Computed values

crystal, symmetry, theory, Sommerfeld coefficient γ in r2SCAN [mJ/(mol K²)]
trigonal Mg4B7F, #164, r2SCAN with the coupling to phonons, 8.11
orthorhombic NiBe2Al4, #63, r2SCAN with the coupling to phonons, 6.14
tetragonal NiZnSi, #129, r2SCAN with the coupling to phonons, 3.88
trigonal Ti2NbC3, #164, r2SCAN with the coupling to phonons, 5.60
HgSn3SbAs, P21/m, r2SCAN with the coupling to phonons, 11.74
cubic NbTc2Ge, #225, r2SCAN with the coupling to phonons, 6.89
orthorhombic ZrMoGe, #64, r2SCAN with the coupling to phonons, 7.37
tetragonal NdTh4As5, #87, r2SCAN with the coupling to phonons, 16.70
monoclinic YZr5N6, #12, r2SCAN with the coupling to phonons, 14.58
monoclinic Hf3Ti2TaN6, #8, r2SCAN with the coupling to phonons, 17.42
rhombohedral Mg3B4O, #166, r2SCAN with the coupling to phonons, 6.19
La7Te8, Fm-3m, r2SCAN with the coupling to phonons, 22.75